First-principles data

bare (0001) face of ruthenium, reaction Ru(chd)(CO)3 → Ru(chd)(CO)2* + CO* (Ru(chd)(CO)3 = tricarbonyl(1,3-cyclohexadiene)ruthenium) at a full inhibitor layer of 3-hexyne (bound by hexyne → C6H9* + ½ H2; 3.2 per nm²), less one molecule per cell,, 1.57 nm² supercell, gas pressure 10 Pa
functional: transition-state theory on rev-vdW-DF2//r2SCAN+rVV10
remark: not checked against measurements; from a constrained structure, not a true saddle; other bonds change too; the inhibitors move aside, over an unknown barrier; the rate leaves out the wait in a deeper state, so may be far too fast; the top may be a constrained point on the way into the layer; with estimated vibrations
k_B T² d ln k/dT for the reaction from the adsorbed state at 250 °C: 0.63 eV
log10 of the rate constant from the adsorbed state in s⁻¹ at 250 °C: 4.6
log10(k_rev/s⁻¹) at 250 °C: -9.5
decadic logarithm of the reaction probability per incident molecule at 250 °C: -9.8

non-crystalline Si3N4 with 4.3 surface NH2 and 4.3 surface NH per square nanometer, reaction EtOH → OEt* + H* (by O-H scission, opening one of the surface's Si-N bonds; EtOH = ethanol), 1.16 nm² supercell, gas pressure 10 Pa
functional: transition-state theory on optB88-vdW//r2SCAN+rVV10
remark: r2SCAN+rVV10 missed its lab check on sticking probabilities; its edge-sharing tetrahedra may be unusually reactive; one patch of a glass that a learned potential made; the slab has a lower form
k_B T² d ln k/dT for the reaction from the adsorbed state at 250 °C: 1.22 eV
log10 of the rate constant from the adsorbed state in s⁻¹ at 250 °C: 0.1
log10(k_rev/s⁻¹) at 250 °C: -1.2
log10 of forward reaction events per site per second at 250 °C, disregarding the reverse reaction: -4.3

amorphous SiO2 surface with an OH density of 4.1 nm⁻², reaction O-H* + Hf(MeCp)2Me2 → O-Hf(MeCp)2Me* + CH4 (Hf(MeCp)2Me2 = dimethylbis(methylcyclopentadienyl)hafnium) at a full inhibitor layer of bis(dimethylamino)dimethylsilane (bound by SiMe2(NMe2)2 + H* → SiC4H12N* + C2H7N; 2.1 per nm²), less one molecule per cell,, 1.45 nm² supercell, gas pressure 10 Pa
functional: transition-state theory on HSE06-D3(BJ)//r2SCAN+rVV10
remark: not checked against measurements; one patch of a glass that a learned potential made; the reference layer relaxed to a lower form; the slab has a lower form; with estimated vibrations
k_B T² d ln k/dT for the reaction from the adsorbed state at 250 °C: 0.89 eV
log10 of the rate constant from the adsorbed state in s⁻¹ at 250 °C: 3.4
log10(k_rev/s⁻¹) at 250 °C: -8.7
decadic logarithm of the reaction probability per incident molecule at 250 °C: -6.3

amorphous HfO2 surface with an OH density of 6.7 nm⁻², reaction O-H* + Hf(NEtMe)4 → O-Hf(NEtMe)3* + HNEtMe (Hf(NEtMe)4 = tetrakis(ethylmethylamido)hafnium) at a full inhibitor layer of (dimethylamino)trimethylsilane (bound by SiMe3(NMe2) + H* → SiC3H9* + C2H7N; 2.5 per nm²), 1.19 nm² supercell, gas pressure 10 Pa
functional: transition-state theory on r2SCAN+rVV10
remark: not checked against measurements; a surface atom is drawn up, over an unknown barrier; from a constrained structure, not a true saddle; one patch of a glass that a learned potential made; the top may be a constrained point on the way into the layer; with estimated vibrations
k_B T² d ln k/dT for the reaction from the adsorbed state at 250 °C: 1.57 eV
lg(A/s⁻¹) for the forward reaction of the adsorbed reactant, T = 250 °C: 9.4
log10 of the rate constant from the adsorbed state in s⁻¹ at 250 °C: -5.8
log10(k_rev/s⁻¹) at 250 °C: 3.5
decadic logarithm of the reaction probability per incident molecule at 250 °C: -17.9